Computed values

Crystal, Functional, Remark, Result
Ge15Sb22Se63 glass (at.%), r²SCAN+D3, a learned potential made the glass, formation energy -0.201 eV per atom
(In2O3)0.25(SnO2)0.425(SiO2)0.325 glass, r²SCAN+rVV10, a learned potential made the glass, mass per unit volume 5.627 g/cm³; elastic modulus 105 GPa; mean coordination of the cations 5.26; average bond distance 2.014 Å; formation energy -2.07 eV per atom
Ge49Se51 glass (at.%), r²SCAN with HSE06's shift, "a learned potential made the glass; this method failed a lab check: Tauc gap, between like materials", computed Tauc-plot optical bandgap 0.900 eV
(TiO2)0.788(Ta2O5)0.212 glass, r²SCAN with HSE06's shift, a learned potential made the glass, computed Tauc-plot optical bandgap 4.10 eV; refractive index (633 nm) 2.298
(HfO2)0.45(ZrO2)0.35(SiO2)0.2 glass, r²SCAN+rVV10, a learned potential made the glass, mass per unit volume 6.680 g/cm³; elastic modulus 117 GPa; mean coordination of the cations 5.92; average bond distance 2.048 Å; formation energy -3.53 eV per atom
amorphous Si58B23P19 oxide, r²SCAN, a learned potential made the glass, total dielectric constant (electronic + ionic) 3.87
(SnO2)0.503(In2O3)0.162(SiO2)0.299(Ga2O3)0.036 glass, r²SCAN with HSE06's shift, a learned potential made the glass, computed Tauc-plot optical bandgap 2.81 eV; refractive index (633 nm) 1.925
(Ta2O5)0.575(TiO2)0.268(SiO2)0.157 glass, r²SCAN, a learned potential made the glass, total dielectric constant (electronic + ionic) 18.1
As41Se59 glass (at.%), r²SCAN with HSE06's shift, a learned potential made the glass, refractive index (1550 nm) 2.903
amorphous Nb50Ti50 oxide, r²SCAN with HSE06's shift, a learned potential made the glass, computed Tauc-plot optical bandgap 4.04 eV; refractive index (633 nm) 2.312
amorphous La24Te76 oxide, r²SCAN with HSE06's shift, a learned potential made the glass, computed Tauc-plot optical bandgap 3.62 eV; refractive index (633 nm) 2.090
(GeO2)0.54(TiO2)0.46 glass, r²SCAN with HSE06's shift, a learned potential made the glass, computed Tauc-plot optical bandgap 4.30 eV; refractive index (633 nm) 1.941
Hf0.59Y0.35Ti0.06O1.825 glass, r²SCAN with HSE06's shift, a learned potential made the glass, computed Tauc-plot optical bandgap 4.87 eV; refractive index (633 nm) 2.058
"ZnO–SnO2 glass (55 mol% ZnO, 45 mol% SnO2)", r²SCAN, a learned potential made the glass, total dielectric constant (electronic + ionic) 14.5
Ge15As22Te24Se39 glass (at.%), r²SCAN, a learned potential made the glass, total dielectric constant (electronic + ionic) 13.0
Ge47Sb19Se34 glass (at.%), r²SCAN, a learned potential made the glass, total dielectric constant (electronic + ionic) 22.1